Q: What does DFT-PBE give for neutral antisite Al on the In sublattice in ordered In$_{0.5}$Al$_{0.5}$P$_{0.5}$Sb$_{0.5}$ (R3m) (28-atom cell, from the pure elements) (remark: doubtful: it includes the strain energy of another functional's geometry)?
A: The energy of formation is -0.91 eV.

When Si (Fd-3m) is measured, the vacancy formation energy is 3.6 eV (EPR).
Q: What does DFT-PBEsol give for a neutral Si vacancy in β-tin Si (I41/amd) (32-atom cell, from the pure elements)?
A: The energy of formation is 1.13 eV.

Task: estimate the DFT-r2SCAN result for a neutral Si vacancy (site 3 of 4) in SnSi4C5 (Cm) (30-atom cell, from the pure elements) (remark: doubtful: it includes the strain energy of another functional's geometry).
Answer: energy of formation 7.67 eV

Task: estimate the PET-OMat-S+D3(BJ) (machine-learned potential) result for a neutral In-on-N antisite (site 2 of 4) in Sc5In2N7 (C2/m) (28-atom cell, from the pure elements).
Answer: energy of formation 9.78 eV

Q: What does PET-OMAD-S (machine-learned potential) give for a neutral Ga vacancy (site 3 of 5) in InGa$_5$P$_2$As$_4$ (Pm) (24-atom cell, from the pure elements)?
A: The energy of formation is 3.47 eV.

Q: What does DFT-PBE give for a neutral Hf self-interstitial in HfPtBi (I4mm) (27-atom cell, from the pure elements)?
A: The energy of formation is 2.09 eV.

Task: estimate the DFT-r2SCAN result for neutral interstitial He in Sc$_2$BC$_2$ (I4/mmm) (25-atom cell, from the pure elements).
Answer: energy of formation 1.95 eV

Q: What does DFT-PBEsol give for a neutral Mo vacancy (site 1 of 2) in TaMoN2 (P3m1) (32-atom cell, from the pure elements) (remark: doubtful: it includes the strain energy of another functional's geometry)?
A: The energy of formation is 2.43 eV.

Task: estimate the MACE-MPA-0 (machine-learned potential) result for a neutral Ge vacancy (site 4 of 4) in ordered Si$_{0.5}$Ge$_{0.5}$ (P1) (32-atom cell, Si-rich).
Answer: energy of formation 2.52 eV

Task: estimate the DFT-PBEsol result for a neutral Na vacancy (next to 4 Bi and 4 Na) in cubic Na$_3$Bi (32-atom cell, Bi-rich).
Answer: energy of formation 0.18 eV

Task: estimate the PBE+D3(BJ) result for a neutral S vacancy (site 2 of 7) in ordered NbWS$_{3.5}$Se$_{0.5}$ (Pm) (24-atom cell, from the pure elements).
Answer: energy of formation 3.31 eV

Q: What does DFT-r2SCAN give for neutral antisite Pb on the Rh sublattice in RhPb$_2$ (I4/mcm) (24-atom cell, Rh-rich) (remark: doubtful: it includes the strain energy of another functional's geometry)?
A: The energy of formation is 1.54 eV.

Q: What does rev-vdW-DF2 give for a neutral In vacancy in InGaAlSb$_3$ (P3m1) (24-atom cell, from the pure elements) (remark: doubtful: it includes the strain energy of another functional's geometry)?
A: The energy of formation is 1.09 eV.

Q: What does DFT-PBE give for neutral interstitial H in W$_5$Mo$_2$C$_7$ (Cm) (42-atom cell, from the pure elements)?
A: The energy of formation is 0.70 eV.

Task: estimate the DFT-r2SCAN result for a neutral Al vacancy in Re2AlB2 (Cmmm) (25-atom cell, from the pure elements).
Answer: energy of formation 1.36 eV

Task: estimate the PBE+D3(BJ) result for neutral antisite S on the W sublattice in WTaS$_3$Se (P3m1) (24-atom cell, from the pure elements).
Answer: energy of formation 5.29 eV

Task: estimate the SevenNet-0 (machine-learned potential) result for a neutral O vacancy (3-fold site) in Hf2ZrTiO8 (I-42m) (24-atom cell, from the pure elements).
Answer: energy of formation 6.16 eV

Task: estimate the RPBE result for a neutral O vacancy (site 2 of 2) in BaPbNb$_2$O$_6$ (P4/mmm) (30-atom cell, from the pure elements) (remark: doubtful: it includes the strain energy of another functional's geometry).
Answer: energy of formation 4.87 eV

Task: estimate the rVV10 result for a neutral Ge vacancy (site 1 of 4) in ordered GeS$_{0.5}$Se$_{0.25}$Te$_{0.25}$ (Pm) (32-atom cell, from the pure elements).
Answer: energy of formation 1.00 eV

Q: What does BLYP give for a neutral C vacancy (site 5 of 6) in SnSi$_5$C$_6$ (P3m1) (48-atom cell, from the pure elements) (remark: doubtful: it includes the strain energy of another functional's geometry)?
A: The energy of formation is 4.07 eV.

Q: What does r2SCAN+D3(BJ) give for a neutral Ga vacancy in ordered In$_{0.25}$Ga$_{0.25}$Al$_{0.5}$N (I$\bar{4}$) (40-atom cell, from the pure elements)?
A: The energy of formation is 7.52 eV.

Q: What does PET-MAD-S 1.6 (machine-learned potential) give for neutral antisite N on the C sublattice in Hf$_2$TiCN$_2$ (Imm2) (30-atom cell, from the pure elements)?
A: The energy of formation is -1.45 eV.

Q: What does PBEsol+D3(BJ) give for a neutral As vacancy in Ga3AlAsSb3 (R3m) (32-atom cell, from the pure elements) (remark: doubtful: it includes the strain energy of another functional's geometry)?
A: The energy of formation is 3.20 eV.

Q: What does PET-MAD-S 1.6 (machine-learned potential) give for a neutral Nb vacancy in a sheet of NbSe$_2$ (36-atom cell, Nb-rich)?
A: The energy of formation is 3.57 eV.